{"compound": "Ta substituting for Ti at the (113) twin boundary in C54 TiSi2", "system": "1.4 solute atoms per nm², with a the shortest axis and c the longest", "method": "DFT (PBEsol)", "remark": "not checked against measurements; the solute's site lies off the boundary plane", "segregation energy relative to the equivalent site in bulk TiSi2 (negative if bound), most stable site [eV]": 0.12}